Calculated properties

Calculations on a C2TiZr(010) slab [Pmmn] (film 9.6 angstroms in thickness) with PET-OMAD-S (machine-learned potential) yield a surface energy σ of 2.9 J/m2. Calculations on a L12 CoPd3(111) slab (film 4.5 angstroms in thickness) with DFT-PBE yield a surface energy σ of 1.4 J/m2. With MACE-MPA-0 (machine-learned potential), we obtain for a Mo2Nb(10-10) slab [P-3m1] (film 3.9 angstroms in thickness) a surface energy σ of 2.7 J/m2. With PET-OMat-S (machine-learned potential), we obtain for a hcp Zn(10-10) slab (film 6.8 angstroms in thickness) a surface energy σ of 0.5 J/m2. When Zn (P63/mmc) is measured, the mean surface energy is 0.83 J/m² (at melting point). Calculations on a B20 AlPt(110) slab (film 3.4 angstroms in thickness) with PET-OMAD-S (machine-learned potential) yield a surface energy σ of 1.8 J/m2. Calculations on the (110) surface of zinc-blende AlP [F-43m] (5.8 Å film) with DFT (LDA) (remark: doubtful: it includes the strain energy of another functional's geometry) yield a surface energy σ of 1.2 J/m2. With PET-OMAD-S (machine-learned potential), we obtain for an O4SiSn(010) slab [Cmmm] (film 16.1 angstroms in thickness) a surface energy σ of 1.3 J/m2. Calculations on a (111)-oriented surface of auricupride (AuCu3) (film 6.4 angstroms in thickness) with DFT-PBEsol yield a surface energy σ of 1.4 J/m2. With PET-OMat-S (machine-learned potential), we obtain for the (11-20) surface of Al3NPAs [P3m1] (3.7 Å film) a surface energy σ of 0.2 J/m2. With PBE+D3(BJ), we obtain for an AlInTe3(0001) slab [R-3] (film 6.5 angstroms in thickness) (remark: doubtful: it includes the strain energy of another functional's geometry) a surface energy σ of 0.3 J/m2. Calculations on a C2TaV(10-10) slab [R-3m] (film 4.4 angstroms in thickness) with DFT-PBEsol yield a surface energy σ of 3.9 J/m2. Calculations on a C4Mg3Ni(010) slab [Immm] (film 6.5 angstroms in thickness) with SevenNet-0 (machine-learned potential) yield a surface energy σ of 1.0 J/m2.